compound & space group & system & theory & WF [eV] \\
\hline
HfNiP(013) & No. 62 & no spin & r2SCAN & 3.88 \\
La2Pt2In & P4/mbm & (100) surface & r2SCAN+rVV10 & 3.64 \\
Er4WN4 & P4/nmm & (001) surface & r2SCAN & 2.63 \\
ordered Ta0.5Nb0.5(001) & No. 131 & - & r2SCAN & 3.81 \\
SrHf2ZrN4(01-18) & No. 166 & - & r2SCAN & 1.91 \\
HfZr2Ni2(210) & No. 127 & no spin & r2SCAN & 3.44 \\
NdThCN(110) & No. 129 & - & r2SCAN & 2.60 \\
K2TaWO6 & Fm-3m & (110) surface & r2SCAN & 3.64 \\